First-principles data

Calculations on Ruddlesden-Popper Sr2TiO4 (#139) with HSE06 yield a magnetic moment of 0.00 μB per atom.

Calculations on CaMgNb2O6 (R3) with r²SCAN yield a density of 4.84 g/cm³, a cohesive energy of 6.25 eV/atom and a states at Fermi level of 0.287 per eV per atom.

Calculations on orthorhombic Na2SiAs2 (#72) with r2SCAN+rVV10 yield a magnetic moment of 0.00 μB per atom.

Calculations on monoclinic CdGaPS (#9) with HSE06 yield a formation energy of -0.56 eV per atom.